DFT results

[r²SCAN] Zr3Au4Ga2 (space group C2/m): Zr 4d projected DOS at the Fermi level (states/eV per Zr atom) = 0.70, Au 5d projected DOS at the Fermi level (states/eV per Au atom) = 0.10, Ga 4s projected DOS at the Fermi level (states/eV per Ga atom) = 0.026, Ga 4p projected DOS at the Fermi level (states/eV per Ga atom) = 0.31